Calculated properties

ωB97M-V//ωB97X-D3(BJ) predicts that dissociative electron attachment to gas-phase AsH producing As⁻ and H (remark: not checked against measurements) has a thermochemical threshold E_th(0 K) of 1.98 eV.
PBE0-D3(BJ)//ωB97X-D3(BJ) gives the gas-phase dissociative ionization e⁻ + AcOMe → CH3CO⁺ + OCH3 + 2 e⁻ (parent molecule: methyl acetate) a thermochemical threshold E_th(0 K) of 11.16 eV.
hybrid DFT (HSE06) predicts that interstitial O in amorphous Ga-Zn oxide (Ga:Zn = 5:1) (at a site where it rests at charge 0 as a peroxide ion, with O bonded to Ga at 1.93 Å, Ga at 1.95 Å, and O bonded to Ga at 2.02 Å, Ga at 2.04 Å) (remark: a learned potential made the glass; not checked against measurements, and a related check on crystals missed; a single hole may be bound too weakly; one site in one model; includes a lasting rearrangement of the glass) has an effective electron correlation energy (U) of -0.57 eV.
HSE06 at r2SCAN's lattice gives a defect pair of substitutional Sn and a H interstitial defect in silicon (charge -1, C3v symmetry) a H-Si bond distance at the defect in the 64-site cell with one k-point of 1.625 Å.
DFT (r2SCAN) predicts that a Zn atom (bonded to 5 O; to 4 O without the defect; 2.43 Å from the defect) at interstitial H (charge -1; as a hydroxyl; nearest metals Zn at 2.4 Å, Zn at 2.4 Å, Zn at 2.6 Å, In at 2.9 Å and In at 3.0 Å) in non-crystalline In–Ga–Zn oxide with [In]:[Ga]:[Zn] = 2:1:2 (remark: not checked against measurements; a learned potential made the glass; it may ionize in a larger cell; metals trap two of the electrons, and in HSE06 such forms are almost never as stable as charge +1; includes a lasting rearrangement of the glass; without the cell's charged background, about 0.2 eV higher per unit of positive charge; with the core hole its sign may differ) has an initial-state ΔBE(Zn 1s) vs. the Zn mean in the defect-free film of -0.33 eV and a ΔE_B(Zn 1s, initial state) with respect to the same site in the defect-free cell of -0.38 eV.
B3LYP-D4/C-PCM with no outer waters predicts that aqueous-phase [PdCl3(H2O)]− (square planar, singlet) has an oxygen–hydrogen bond length for the most positive hydrogen of 0.974 Å, a vibrational zero-point energy of 73.8 kJ/mol and a CN_Pd of 4.
PBEsol ΔSCF on r2SCAN+rVV10 geometries predicts that hydroxylated cubic bixbyite Y2O3(111) (3.1 bridging OH/nm²) (remark: its lab check passed, but had no case like this) has an O 1s binding energy (interior line, about 4 Å deep, referenced to the vacuum level, calibrated to one measured line) of 533.15 eV.
DFT (r2SCAN) gives Cl on C's site next to Si on C's site in 4H-SiC [P63mc] (4H polytype, charge +3, C1 symmetry, local vibrational mode: the 2nd highest of 2, in a phonon gap) (remark: its lab check passed, but had no case like this) a harmonic wavenumber of 689 cm-1, a harmonic wavenumber for ²⁸Si → ³⁰Si isotopic substitution at the Si atom of the defect of 679 cm-1 and a harmonic wavenumber (³⁰Si in place of ²⁸Si at a Si 2.14 Å from the defect's Si) of 684 cm-1.